First-principles data

K2CaIBr3 [Cm], +3% uniaxial strain along [010], other dimensions held / r²SCAN / static dielectric constant κ 7.6